Simulation summary

Compound, Symmetry, System, Method, Remark, "Solute-induced change in volume ΔV per atom of aluminum, referenced to the pure matrix [Å³]"
InP, "F-43m, no. 216", "ordered substitutional alloy with Al occupying 1/8 of the In sites, neutral In7AlP8 supercell, space group F-43m", r2SCAN, good to about 1 Å³, -11.7